V3In (Pm-3n) by r²SCAN -> enthalpy of formation 0.01 eV atom⁻¹
Cr3LiN4 (P63/mmc), non-spin-polarized by r²SCAN -> enthalpy of formation -0.57 eV atom⁻¹
BiAuW5 (P3m1) by r²SCAN -> enthalpy of formation 0.04 eV atom⁻¹
CdMgS2 (Cmmm) by r2SCAN+rVV10 -> enthalpy of formation -1.17 eV atom⁻¹
Cr2Se3 (R-3c) by r2SCAN+rVV10 -> enthalpy of formation -0.82 eV atom⁻¹; vs experiment: Cr2Se3 (γ): formation enthalpy = -246.7 kJ/mol (298.15 K, from Gibbs energy at 453 K and calorimetric entropies, electrochemical cell)
Fe4Cu2BiLiO12 (Immm) by r²SCAN -> enthalpy of formation -1.32 eV atom⁻¹
Sc2Cd2O5 (Pmn21) by r²SCAN -> enthalpy of formation -2.60 eV atom⁻¹
Cu4Si3 (P-3m1) by r²SCAN -> enthalpy of formation 0.06 eV atom⁻¹
Sc4GeSe3 (I4/mmm) by r²SCAN -> enthalpy of formation -1.67 eV atom⁻¹
Ni2Sb2Te5 (Cm) by r2SCAN+rVV10 -> enthalpy of formation -0.16 eV atom⁻¹
Au4Cu2O3 (Pm) by r²SCAN -> enthalpy of formation -0.36 eV atom⁻¹
Al2ZnO4 spinel (Fd-3m) by r²SCAN -> enthalpy of formation -2.90 eV atom⁻¹; vs experiment: formation enthalpy = -3.058 eV/atom (gahnite, 298 K)
Au2SbI (P21/m) by r2SCAN+rVV10 -> enthalpy of formation -0.07 eV atom⁻¹
W2ScN5 (R32) by r²SCAN -> enthalpy of formation -0.64 eV atom⁻¹
Al2FeTa (P4/nmm), non-spin-polarized by r²SCAN -> enthalpy of formation -0.11 eV atom⁻¹
ScNiCaO4 (P21/c) by r2SCAN+U -> enthalpy of formation -2.68 eV atom⁻¹
GeRu2O7 (C2/c) by r2SCAN+U -> enthalpy of formation -1.15 eV atom⁻¹
Li4Mn(O2)3 (R3c) by HSE -> enthalpy of formation -1.26 eV atom⁻¹
K3TlSc2S6 (P-3m1) by HSE -> enthalpy of formation -1.50 eV atom⁻¹
MnBeF6 (P21/m) by r²SCAN -> enthalpy of formation -2.90 eV atom⁻¹
Ga4Co8Fe3W (P4/mmm) by r²SCAN -> enthalpy of formation -0.15 eV atom⁻¹
Fe2O(AsO4) (P21/c) by r2SCAN+U -> enthalpy of formation -1.56 eV atom⁻¹
AcFeNiGe2 (I-4m2) by r²SCAN -> enthalpy of formation -0.50 eV atom⁻¹
TiGeO4 (P21/c) by r²SCAN -> enthalpy of formation -2.53 eV atom⁻¹
SnCu3O4 (C2/m) by r2SCAN+rVV10 -> enthalpy of formation -1.07 eV atom⁻¹
Mn2PtAl (Pm) by r²SCAN -> enthalpy of formation -0.55 eV atom⁻¹
Hf2O3Se (P21/m) by r2SCAN+rVV10 -> enthalpy of formation -3.04 eV atom⁻¹
Y5Si2 (Pmc21) by r²SCAN -> enthalpy of formation -0.56 eV atom⁻¹
Ge2WO7 (P-1) by r2SCAN+rVV10 -> enthalpy of formation -2.04 eV atom⁻¹
BiPO4 (Pnma) by r²SCAN -> enthalpy of formation -2.06 eV atom⁻¹; vs experiment: BiPO4 (monoclinic, P21/c): formation enthalpy = -1173 kJ/mol
BiAg5SeS3 (P21) by r2SCAN+rVV10 -> enthalpy of formation -0.19 eV atom⁻¹
SiS2 (R-3m) by vdW-DF-cx -> enthalpy of formation -0.65 eV atom⁻¹; vs experiment: SiS2 (Ibam): formation enthalpy = -250.6 kJ/mol (298 K)